{"compound": "Hf0.5Zr0.5O2 (polar orthorhombic, Pca2_1) co-doped with Al on 12.5% and Ce on 6.25% of cation sites, with charge-compensating vacancies on 3.12% of the O sublattice", "system": "stress-free, one quasi-random Hf13Zr13Al4Ce2O62 cell, single domain, axis 1 the long one and 3 along the polarization as counted from fluorite", "method": "PBEsol", "remark": "not checked against measurements", "elastic stiffness constant C11 [GPa]": 302, "elastic stiffness constant C22 [GPa]": 330, "elastic stiffness constant C33 [GPa]": 338, "elastic stiffness constant C23 [GPa]": 108, "elastic stiffness constant C13 [GPa]": 95, "elastic stiffness constant C12 [GPa]": 120}
{"compound": "polar Pca2₁ phase of HfO2 with 3.12 cat.% Ca and compensating vacancies on 1.56% of O sites", "system": "(001) film at +1% biaxial strain, one quasi-random Hf31CaO63 cell, single domain, axis 1 the long one and 3 along the polarization as counted from fluorite", "method": "r2SCAN", "remark": "not checked against measurements", "elastic stiffness constant C11 [GPa]": 312, "elastic stiffness constant C22 [GPa]": 386, "elastic stiffness constant C33 [GPa]": 380, "elastic stiffness constant C23 [GPa]": 119, "elastic stiffness constant C13 [GPa]": 90, "elastic stiffness constant C12 [GPa]": 110}
{"compound": "layer-ordered wurtzite AlN with B on 25% of cation sites, all in every second (0001) cation layer", "system": "stress-free, Al36B12N48 cell, single domain", "method": "PBEsol", "remark": "not checked against measurements", "elastic stiffness constant C11 [GPa]": 372, "elastic stiffness constant C12 [GPa]": 130, "elastic stiffness constant C13 [GPa]": 120, "elastic stiffness constant C33 [GPa]": 403, "elastic stiffness constant C44 [GPa]": 120}
{"compound": "polar Pca2₁ phase of ZrO2 with 6.25 cat.% Ga and compensating vacancies on 1.56% of O sites", "system": "(001) film at -3% biaxial strain, one quasi-random Zr30Ga2O63 cell, single domain, axis 1 the long one and 3 along the polarization as counted from fluorite", "method": "r2SCAN", "remark": "not checked against measurements", "elastic stiffness constant C11 [GPa]": 409, "elastic stiffness constant C22 [GPa]": 398, "elastic stiffness constant C33 [GPa]": 428, "elastic stiffness constant C23 [GPa]": 162, "elastic stiffness constant C13 [GPa]": 124, "elastic stiffness constant C12 [GPa]": 203}
{"compound": "wurtzite GaN with Mg on 8.33% of the cation sites and Zr on 8.33% of the cation sites", "system": "(0001) film at -2% biaxial strain, one quasi-random Ga40Mg4Zr4N48 cell, single domain", "method": "LDA", "remark": "not checked against measurements", "elastic stiffness constant C11 [GPa]": 346, "elastic stiffness constant C12 [GPa]": 164, "elastic stiffness constant C13 [GPa]": 120, "elastic stiffness constant C33 [GPa]": 364, "elastic stiffness constant C44 [GPa]": 76}
{"compound": "w-AlN:Sc with Sc at 33.3% of cation sites", "system": "(0001) film at +1% biaxial strain, one quasi-random Al32Sc16N48 cell, single domain", "method": "r²SCAN+rVV10", "remark": "not checked against measurements", "elastic stiffness constant C11 [GPa]": 305, "elastic stiffness constant C12 [GPa]": 146, "elastic stiffness constant C13 [GPa]": 133, "elastic stiffness constant C33 [GPa]": 185, "elastic stiffness constant C44 [GPa]": 111}
{"compound": "wurtzite Al0.67Sc0.33N with substitutional Be (2.08% of cations) and substitutional O (2.08% of anions)", "system": "stress-free, one quasi-random Al31Sc16BeN47O cell, single domain", "method": "r2SCAN", "remark": "not checked against measurements", "elastic stiffness constant C11 [GPa]": 303, "elastic stiffness constant C12 [GPa]": 142, "elastic stiffness constant C13 [GPa]": 127, "elastic stiffness constant C33 [GPa]": 209, "elastic stiffness constant C44 [GPa]": 101}
{"compound": "w-Al0.75Sc0.25N:B with B at 12.5% of cation sites", "system": "stress-free, one quasi-random Al30Sc12B6N48 cell, single domain", "method": "r2SCAN", "remark": "not checked against measurements", "elastic stiffness constant C11 [GPa]": 303, "elastic stiffness constant C12 [GPa]": 142, "elastic stiffness constant C13 [GPa]": 126, "elastic stiffness constant C33 [GPa]": 233, "elastic stiffness constant C44 [GPa]": 107}
{"compound": "orthorhombic Pca2₁ ZrO2", "system": "(001) film at +3% biaxial strain, single domain, axis 1 the long one and 3 along the polarization as counted from fluorite", "method": "PBEsol", "remark": "not checked against measurements", "elastic stiffness constant C11 [GPa]": 170, "elastic stiffness constant C22 [GPa]": 329, "elastic stiffness constant C33 [GPa]": 316, "elastic stiffness constant C23 [GPa]": 98, "elastic stiffness constant C13 [GPa]": 50, "elastic stiffness constant C12 [GPa]": 34}
{"compound": "polar orthorhombic (Pca21) ZrO2 with Y on 3.12% of the cation sites and F on 1.56% of the anion sites", "system": "stress-free, one quasi-random Zr31YO63F cell, single domain, axis 1 the long one and 3 along the polarization as counted from fluorite", "method": "LDA", "remark": "not checked against measurements", "elastic stiffness constant C11 [GPa]": 397, "elastic stiffness constant C22 [GPa]": 389, "elastic stiffness constant C33 [GPa]": 371, "elastic stiffness constant C23 [GPa]": 133, "elastic stiffness constant C13 [GPa]": 128, "elastic stiffness constant C12 [GPa]": 165}
{"compound": "wurtzite AlN co-doped with 12.5% Mg and 12.5% Zr on the cation sublattice, with the dopants forming complete columns along the c axis", "system": "stress-free, Al36Mg6Zr6N48 cell, single domain", "method": "PBEsol", "remark": "not checked against measurements", "elastic stiffness constant C11 [GPa]": 312, "elastic stiffness constant C12 [GPa]": 141, "elastic stiffness constant C13 [GPa]": 114, "elastic stiffness constant C33 [GPa]": 265, "elastic stiffness constant C44 [GPa]": 98}
{"compound": "w-Al0.67Sc0.33N:Y with Y at 8.33% of cation sites", "system": "(0001) film at +3% biaxial strain, one quasi-random Al28Sc16Y4N48 cell, single domain", "method": "PBEsol", "remark": "not checked against measurements", "elastic stiffness constant C11 [GPa]": 251, "elastic stiffness constant C12 [GPa]": 141, "elastic stiffness constant C13 [GPa]": 132, "elastic stiffness constant C33 [GPa]": 106, "elastic stiffness constant C44 [GPa]": 116}